{"formula": "fluorite CaF2", "case": "Rh incorporated on the Ca sublattice (Rh_Ca), 1 of 8 replaced", "observed": "undoped CaF2 (fluorite, Fm-3m): band gap = 12.0 eV", "xc": "r2SCAN", "remark": "doubtful", "calculated largest eigenvalue gap in the neighborhood of the Fermi level [eV]": 2.452}
{"formula": "Al2CuNi3Hf2", "sg": "P3m1", "case": "(11-20) surface plane, 4.1-Å-thick slab", "xc": "PET-OMat-S (machine-learned potential)", "γ_surf [J/m2]": 1.92}
{"formula": "Sn2Pb2MgS5", "sg": "R3m", "case": "Se incorporated on the S sublattice (Se_S) (site 3 of 5), 1 of 15 replaced", "xc": "r2SCAN", "unit-cell parameter a [Å]": 4.075, "c lattice constant [Å]": 50.61, "average nearest-neighbor distance at the 6-coordinate dopant site [Å]": 2.901, "lattice volume change on a per-atom basis [%]": 0.871}
{"formula": "Ta2Si", "sg": "I4/mcm", "case": "Ni substituting for Ta, 1 in 16", "xc": "HISS", "electronic DOS in a window of about ±0.4 eV centered on the Fermi energy [states/eV per atom]": 0.380}
{"formula": "Ba2LaRuO6", "sg": "R-3", "xc": "WC", "remark": "not the ground state", "calculated HOMO-LUMO gap [eV]": 0.121}
{"formula": "SnGe2Te3", "sg": "P3m1", "case": "neutral Ge monovacancy (V_Ge) (site 1 of 2), pure-element reservoirs, 24-atom supercell", "xc": "r²SCAN+rVV10", "remark": "doubtful", "formation enthalpy [eV]": 0.11}
{"formula": "rock-salt CrN", "case": "Sc incorporated on the Cr sublattice (Sc_Cr), 1 of 16 replaced", "xc": "PBEsol", "remark": "not the ground state", "electronic DOS in a window of about ±0.4 eV centered on the Fermi energy [states/eV per atom]": 0.936, "spin polarization near the Fermi level [%]": 49.32, "total spin moment per cell [μ_B]": 29.44, "maximum local spin moment [μ_B]": 1.846}
{"formula": "Lu2BaO4", "sg": "I4_1/amd", "case": "P incorporated on the O sublattice (P_O), 1 of 16 replaced", "xc": "DSH", "calculated HOMO-LUMO gap [eV]": 2.482, "total spin moment per cell [μ_B]": 1, "maximum local spin moment [μ_B]": 0.609}
{"formula": "Ti4CrN4", "sg": "I4/m", "xc": "HSE03", "net spin moment [Bohr magnetons per atom]": 0.16}
{"formula": "CsMnAs", "sg": "P4/nmm", "xc": "PBEsol+DMFT", "long-time d-shell moment in the paramagnet (maximum over sites) [μ_B]": 3.400, "largest instantaneous d-shell moment m_inst [μ_B]": 3.591}
{"formula": "Al6In2AsPSb6", "sg": "Cm", "xc": "PBEsol", "ΔH_mix relative to InAl3AsSb3 (Pm) and InAl3PSb3 (Pm) [meV per atom]": 0.126}
{"formula": "Ag4Cu", "sg": "I4/m", "case": "(110) surface, 13.4 Å film", "xc": "r²SCAN+SOC", "calculated electronic band gap [eV]": 0.00}